DFT results

MACE-MPA-0 (machine-learned potential) predicts that rhombohedral AgLiTaNbO6 [R3] (under uniaxial strain of -2% in the [0001] direction) has an energy relative to the unstrained cell of 2.246 meV/atom and a uniaxial stress, positive in tension of -3.007 GPa.